Simulation summary

the gas-phase ion-pair formation e⁻ + MoFCl → MoCl⁺ + F⁻ + e⁻ was studied in B2GP-PLYP-D3(BJ)//ωB97X-D3(BJ) (remark: not checked against measurements), where its minimum energy thermochemically required for the reaction at 0 K equals 9.78 eV.

Within PBEsol ΔSCF on r²SCAN+rVV10 geometries, a Cl atom (bonded to 3 Co of the surface) of reacted HCl (split into Cl (on Co) and H (on Co)) on bare Co(0001) (coverage 1.19 per nm²) (remark: not checked against measurements; other products may be lower) is found to have a Cl 2p3/2 binding energy plus the adsorbate-free surface's work function minus the 2p3/2 binding energy of Cl bonded to H in gaseous HCl of -3.54 eV.